Crystal	Space group	Theory	Remark	Result
ScAsS3	No. 62	r²SCAN+SOC	The undoped crystal's own electrons and holes change the coefficient by 10 μV/K or more up to 10¹⁸ per cm³ at 900 K, and the second set's often at heavier doping and lower temperature too. Those values hang on the gap, and on giving electrons and holes the same relaxation time. r2SCAN usually makes a gap too narrow. HSE06 gives these bands a gap of 1.58 eV	thermopower S (undoped, a direction, 600 K) 938 μV K⁻¹; thermopower S (undoped, a direction, 900 K) 669 μV K⁻¹; intrinsic Seebeck coefficient along the b axis at 600 K -705 μV K⁻¹; intrinsic Seebeck coefficient along the b axis at 900 K -491 μV K⁻¹; undoped c-axis Seebeck coefficient at 600 K 776 μV K⁻¹; undoped c-axis Seebeck coefficient at 900 K 546 μV K⁻¹
Mg2YbSb2	No. 164	r²SCAN+SOC	The undoped crystal's own electrons and holes change the coefficient by 10 μV/K or more up to 10²¹ per cm³ at 300 K, up to 10²¹ at 600 K and up to 10²¹ at 900 K, and the second set's often at heavier doping and lower temperature too. Those values, of which some even have their sign reversed, hang on the overlap, and on giving electrons and holes the same relaxation time. r2SCAN can close a real gap. HSE06 gives these bands a gap of 0.65 eV; The holes are so heavy that they may hop rather than move in bands, which the calculation assumes	thermopower S (undoped, a direction, 300 K) -63 μV K⁻¹; thermopower S (undoped, a direction, 600 K) -78 μV K⁻¹; thermopower S (undoped, a direction, 900 K) -83 μV K⁻¹; undoped c-axis Seebeck coefficient at 300 K -53 μV K⁻¹; undoped c-axis Seebeck coefficient at 600 K -62 μV K⁻¹; undoped c-axis Seebeck coefficient at 900 K -51 μV K⁻¹
monoclinic Cu2GeS3	-	r²SCAN+SOC	The undoped crystal's own electrons and holes change the coefficient by 10 μV/K or more up to 10¹⁹ per cm³ at 600 K and up to 10¹⁹ at 900 K, and the second set's often at heavier doping and lower temperature too. Those values, of which some even have their sign reversed, hang on the gap, and on giving electrons and holes the same relaxation time. r2SCAN usually makes a gap too narrow. HSE06 gives these bands a gap of 1.20 eV	Seebeck coefficient along the most conductive principal axis at 300 K without doping -208 μV K⁻¹; Seebeck coefficient along the most conductive principal axis at 600 K without doping -99 μV K⁻¹; Seebeck coefficient along the most conductive principal axis at 900 K without doping -58 μV K⁻¹; intrinsic thermopower along the second most conductive direction at 300 K -565 μV K⁻¹; intrinsic thermopower along the second most conductive direction at 600 K -277 μV K⁻¹; intrinsic thermopower along the second most conductive direction at 900 K -149 μV K⁻¹
trigonal TbH3	-	r²SCAN+SOC	The undoped crystal's own electrons and holes change the coefficient by 10 μV/K or more up to 10¹⁹ per cm³ at 300 K, up to 10¹⁹ at 600 K and up to 10²⁰ at 900 K, and the second set's often at heavier doping and lower temperature too. Those values hang on the gap, and on giving electrons and holes the same relaxation time. r2SCAN can close a real gap. In the DFT code and without spin-orbit coupling, HSE06 gives these bands a gap of 0.27 eV	thermopower S (undoped, a direction, 300 K) 4 μV K⁻¹; thermopower S (undoped, a direction, 600 K) 5 μV K⁻¹; thermopower S (undoped, a direction, 900 K) 5 μV K⁻¹; undoped c-axis Seebeck coefficient at 300 K 37 μV K⁻¹; undoped c-axis Seebeck coefficient at 600 K 37 μV K⁻¹; undoped c-axis Seebeck coefficient at 900 K 35 μV K⁻¹
PdK2C2	No. 164	r²SCAN+SOC	-	intrinsic thermopower at 900 K -201 μV K⁻¹
PtScP	No. 62	r²SCAN+SOC	The undoped crystal's own electrons and holes change the coefficient by 10 μV/K or more up to 10²⁰ per cm³ at 300 K, up to 10²¹ at 600 K and up to 10²¹ at 900 K, and the second set's often at heavier doping and lower temperature too. Those values, of which some even have their sign reversed, hang on the overlap, and on giving electrons and holes the same relaxation time. r2SCAN can close a real gap. HSE06 gives these bands no gap	intrinsic thermopower at 300 K -4 μV K⁻¹; intrinsic thermopower at 600 K -10 μV K⁻¹; intrinsic thermopower at 900 K -15 μV K⁻¹
In2ZnCu2S5	No. 8	r²SCAN+SOC	The undoped crystal's own electrons and holes change the coefficient by 10 μV/K or more up to 10¹⁹ per cm³ at 600 K and up to 10²⁰ at 900 K, and the second set's often at heavier doping and lower temperature too. Those values, of which some even have their sign reversed, hang on the gap, and on giving electrons and holes the same relaxation time. r2SCAN usually makes a gap too narrow. HSE06 gives these bands a gap of 1.17 eV	Seebeck coefficient along the most conductive principal axis at 300 K without doping -123 μV K⁻¹; Seebeck coefficient along the most conductive principal axis at 600 K without doping -45 μV K⁻¹; Seebeck coefficient along the most conductive principal axis at 900 K without doping -30 μV K⁻¹; intrinsic thermopower along the second most conductive direction at 300 K -450 μV K⁻¹; intrinsic thermopower along the second most conductive direction at 600 K -249 μV K⁻¹; intrinsic thermopower along the second most conductive direction at 900 K -192 μV K⁻¹
AlCuPt2	No. 123	r²SCAN+SOC	The undoped crystal's own electrons and holes change the coefficient by 10 μV/K or more up to 10²¹ per cm³ at 300 K, up to 10²¹ at 600 K and up to 10²¹ at 900 K, and the second set's often at heavier doping and lower temperature too. Those values hang on the overlap, and on giving electrons and holes the same relaxation time	thermopower S (undoped, a direction, 300 K) 9 μV K⁻¹; thermopower S (undoped, a direction, 600 K) 17 μV K⁻¹; thermopower S (undoped, a direction, 900 K) 22 μV K⁻¹; undoped c-axis Seebeck coefficient at 300 K 2 μV K⁻¹; undoped c-axis Seebeck coefficient at 600 K 3 μV K⁻¹; undoped c-axis Seebeck coefficient at 900 K 3 μV K⁻¹
ordered In0.5Al0.5Sb	No. 115	HSE06+SOC	-	intrinsic thermopower at 600 K -446 μV K⁻¹; intrinsic thermopower at 900 K -300 μV K⁻¹
SnCaBa2Se4	No. 10	r²SCAN+SOC	-	intrinsic thermopower at 900 K -496 μV K⁻¹
TaCu3Te2Se2	No. 35	HSE06+SOC	-	intrinsic thermopower at 900 K 406 μV K⁻¹
Be2SnSiP4	I-4	HSE06+SOC	-	intrinsic thermopower at 900 K 82 μV K⁻¹